(Ta₂O₅)₀.₅₈₇(ZrO₂)₀.₃₃₃(SiO₂)₀.₀₇₉ glass by r²SCAN+rVV10 (remark: a learned potential made the glass) → electronic dielectric constant 4.23, static dielectric constant 18.8
(B₂O₃)₀.₂₅₈(SiO₂)₀.₅₀₃(TiO₂)₀.₂₃₉ glass by r²SCAN+rVV10 (remark: a learned potential made the glass) → electronic dielectric constant 2.57, static dielectric constant 5.14
amorphous La40Al38Ge22 oxide by r²SCAN+rVV10 (remark: a learned potential made the glass) → electronic dielectric constant 3.38, static dielectric constant 13.5
amorphous Ge43Se36Te21 by r²SCAN+rVV10 (remark: a learned potential made the glass) → electronic dielectric constant 12.4, static dielectric constant 25.8
(HfO₂)₀.₄₉₇(SiO₂)₀.₄₂₂(La₂O₃)₀.₀₈₁ glass by r²SCAN+rVV10 (remark: a learned potential made the glass) → electronic dielectric constant 3.44, static dielectric constant 12.5
(In₂O₃)₀.₇₇(WO₃)₀.₂₃ glass by r²SCAN+rVV10 (remark: a learned potential made the glass) → electronic dielectric constant 4.46, static dielectric constant 19.0
As₃₁Te₁₁Se₅₈ glass (at.%) by r²SCAN+rVV10 (remark: a learned potential made the glass) → electronic dielectric constant 9.37, static dielectric constant 17.3
Al₀.₇₂Si₀.₂₈O₀.₈₂N₀.₅₄₇ glass by r²SCAN+rVV10 (remark: a learned potential made the glass) → electronic dielectric constant 3.34, static dielectric constant 8.42
In₁₁Sb₃₄Te₅₅ glass (at.%) by r²SCAN+rVV10 (remark: a learned potential made the glass) → electronic dielectric constant 19.5, static dielectric constant 49.2
(HfO₂)₀.₇₄₂(La₂O₃)₀.₂₅₈ glass by r²SCAN+rVV10 (remark: a learned potential made the glass) → electronic dielectric constant 4.31, static dielectric constant 22.3
amorphous Hf59Al29Zr12 oxide by r²SCAN+rVV10 (remark: a learned potential made the glass) → electronic dielectric constant 4.07, static dielectric constant 17.7
Ge₃₂Si₃₃S₃₅ glass (at.%) by r²SCAN+rVV10 (remark: a learned potential made the glass) → electronic dielectric constant 9.65, static dielectric constant 13.0
(Al₂O₃)₀.₃₇₂(SiO₂)₀.₅₄(P₂O₅)₀.₀₈₈ glass by r²SCAN+rVV10 (remark: a learned potential made the glass) → electronic dielectric constant 2.41, static dielectric constant 5.53
(La₂O₃)₀.₃₆₁(ZrO₂)₀.₅₄₄(GeO₂)₀.₀₉₅ glass by r²SCAN+rVV10 (remark: a learned potential made the glass) → electronic dielectric constant 4.34, static dielectric constant 23.2
As₂₀Sb₂₀Se₆₀ glass (at.%) by r²SCAN+rVV10 (remark: a learned potential made the glass) → electronic dielectric constant 9.73, static dielectric constant 20.4
amorphous Hf-La-Zr-Al-O-N (cation ratio Hf:La:Zr:Al = 49:21:17:13, N/(N+O) = 0.06) by r²SCAN+rVV10 (remark: a learned potential made the glass) → electronic dielectric constant 4.27, static dielectric constant 19.7
(Ta₂O₅)₀.₉₄(Al₂O₃)₀.₀₆ glass by r²SCAN+rVV10 (remark: a learned potential made the glass) → electronic dielectric constant 4.24, static dielectric constant 19.7
Hf₀.₆₁Ba₀.₃₉O₀.₇₃₉N₀.₅₈₁ glass by r²SCAN+rVV10 (remark: a learned potential made the glass) → electronic dielectric constant 4.77, static dielectric constant 17.4
(SnO₂)₀.₇₈₅(ZrO₂)₀.₁₁₅(In₂O₃)₀.₀₄₇(ZnO)₀.₀₅₂ glass by r²SCAN+rVV10 (remark: a learned potential made the glass) → electronic dielectric constant 4.27, static dielectric constant 15.0
amorphous Zr67Al33 oxide by r²SCAN+rVV10 (remark: a learned potential made the glass) → electronic dielectric constant 4.17, static dielectric constant 18.8
(SiO₂)₀.₅₀₆(Al₂O₃)₀.₂₀₅(SrO)₀.₂₈₉ glass by r²SCAN+rVV10 (remark: a learned potential made the glass) → electronic dielectric constant 2.54, static dielectric constant 7.93
amorphous Ga28Ge28Se44 by r²SCAN+rVV10 (remark: a learned potential made the glass) → electronic dielectric constant 11.6, static dielectric constant 19.8
(ZrO₂)₀.₇₉(ZnO)₀.₁₃₃(Nb₂O₅)₀.₀₂₆(TeO₂)₀.₀₅₁ glass by r²SCAN+rVV10 (remark: a learned potential made the glass) → electronic dielectric constant 4.62, static dielectric constant 23.4
(La₂O₃)₀.₅(Ta₂O₅)₀.₅ glass by r²SCAN+rVV10 (remark: a learned potential made the glass) → electronic dielectric constant 4.23, static dielectric constant 21.8